Calculated properties

1. the aqueous cleavage of the V-O bond of VO(OH)2-OVO(OH)2 (a cluster model of V2O5) by water, 3 further explicit waters, in pure water, hydrolysis: ωB97M-V/SMD//B3LYP-D4 (remark: this method missed its lab check; the change with temperature is unreliable; the metal has fewer neighbors than in many solids, so may react far more easily than its film; the metal may hold too few waters; ωB97M-V's barriers on metals are below measured ones; forms with a further bridge, which can be much lower, were left out) ΔG‡ at 80 °C (maximum rise in G from the reactants or any prior minimum) 55.9 kJ mol⁻¹, base-10 logarithm of the per-bond Eyring rate (s⁻¹) in neat water at 80 °C 4.6, ΔG‡ at 160 °C (maximum rise in G from the reactants or any prior minimum) 71.9 kJ mol⁻¹, base-10 logarithm of the per-bond Eyring rate (s⁻¹) in neat water at 160 °C 4.3
2. cleavage of the Si-N bond in Si(NH<sub>2</sub>)F<sub>2</sub>-NHSiH<sub>3</sub> (Si3N4 cluster model) by aqueous HF in the presence of H<sub>3</sub>PO<sub>4</sub>, associative reaction path, 1 M etchant as a preformed complex, 3 added explicit waters: ωB97M-V/SMD//B3LYP-D4 (remark: this method missed its lab check; the change with temperature is unreliable; probably overstates the barrier, as another protonated group would leave first; ωB97M-V's Si-N barriers are far below those from measured etch rates) ΔG‡ at 80 °C (maximum rise in G from the reactants or any prior minimum) 86.2 kJ mol⁻¹, lg(k/s⁻¹) per bond from Eyring theory at 80 °C and c(preassociated etchant) = 1 mol/L 0.1, ΔG‡ at 160 °C (maximum rise in G from the reactants or any prior minimum) 86.0 kJ mol⁻¹, lg(k/s⁻¹) per bond from Eyring theory at 160 °C and c(preassociated etchant) = 1 mol/L 2.6
3. oxidative attack of aqueous HO<sub>2</sub>⁻ on the Si–H bond of SiH(OH)<sub>2</sub>-H, explicit solvation by 3 extra waters, 1 molar etchant, oxidation in more than one elementary step: ωB97M-V/SMD//B3LYP-D4 (remark: this method missed its lab check; the change with temperature is unreliable; probably too high, as this functional overestimates saddles with a long O-O bond) ΔG‡ at 80 °C (maximum rise in G from the reactants or any prior minimum) 66.1 kJ mol⁻¹, log10 of the Eyring rate constant per bond (s⁻¹) at 80 °C and 1 M etchant 3.1
4. neutral hydrolysis of the Hf–N bond of HfF<sub>3</sub>-NH<sub>2</sub> (a model cluster for the oxidized hafnium nitride surface) in water, hydrolyzed in pure water, 3 more waters included explicitly: ωB97M-V/SMD//B3LYP-D4 (remark: this method missed its lab check; the change with temperature is unreliable; the metal has fewer neighbors than in many solids, so may react far more easily than its film; the metal may hold too few waters; ωB97M-V's barriers on metals are below measured ones) ΔG‡ at 80 °C (maximum rise in G from the reactants or any prior minimum) 42.9 kJ mol⁻¹, base-10 logarithm of the per-bond Eyring rate (s⁻¹) in neat water at 80 °C 6.5, ΔG‡ at 160 °C (maximum rise in G from the reactants or any prior minimum) 44.1 kJ mol⁻¹, base-10 logarithm of the per-bond Eyring rate (s⁻¹) in neat water at 160 °C 7.6
5. oxidation of the Si–Sn bond in the SiGeSn cluster model SiH<sub>2</sub>(OH)-SnH<sub>3</sub> by HO<sub>2</sub>⁻ in water, explicit solvation by 3 extra waters, 1 molar etchant, oxidation in more than one elementary step: ωB97M-V/SMD//B3LYP-D4 (remark: this method missed its lab check; the change with temperature is unreliable) ΔG‡ at 80 °C (maximum rise in G from the reactants or any prior minimum) 33.0 kJ mol⁻¹, log10 of the Eyring rate constant per bond (s⁻¹) at 80 °C and 1 M etchant 8.0
6. acid hydrolysis of the Si-H bond of SiH<sub>2</sub>(GeH<sub>3</sub>)-H (a cluster model of SiGe) with H<sub>3</sub>O⁺ in aqueous solution, direct reaction in 1 M etchant without forming an adduct, 3 extra explicit solvent waters: ωB97M-V/SMD//B3LYP-D4 (remark: this method missed its lab check; the change with temperature is unreliable; probably too high, as the hydronium must stay beside the bond) ΔG‡ at 80 °C (maximum rise in G from the reactants or any prior minimum) 142.5 kJ mol⁻¹, log10 of the Eyring rate constant per bond (s⁻¹) at 80 °C and 1 M etchant -8.2, ΔG‡ at 160 °C (maximum rise in G from the reactants or any prior minimum) 156.7 kJ mol⁻¹, log10 of the Eyring rate constant per bond (s⁻¹) at 160 °C and 1 M etchant -5.9
7. aqueous Si-Si cleavage reaction between HF and the SiH(SiH<sub>3</sub>)<sub>2</sub>-SiH<sub>3</sub> cluster model of silicon, direct reaction in 1 M etchant without forming an adduct, 6 extra explicit solvent waters: ωB97M-V/SMD//B3LYP-D4 (remark: this method missed its lab check; the change with temperature is unreliable) ΔG‡ at 80 °C (maximum rise in G from the reactants or any prior minimum) 126.4 kJ mol⁻¹, log10 of the Eyring rate constant per bond (s⁻¹) at 80 °C and 1 M etchant -5.8
8. the aqueous oxidation of the Si-Ge bond of Si(OH)3-GeH3 (a cluster model of SiGe) by peracetic acid with HF, 3 further explicit waters, etchant at 1 mol/L, its parts already together, multistep oxidation: ωB97M-V/SMD//B3LYP-D4 (remark: this method missed its lab check; the change with temperature is unreliable; ωB97M-V's barriers for Ge and SiGe are far above those from measured etch rates) ΔG‡ at 80 °C (maximum rise in G from the reactants or any prior minimum) 96.6 kJ mol⁻¹, lg(k/s⁻¹) per bond from Eyring theory at 80 °C and c(preassociated etchant) = 1 mol/L -1.4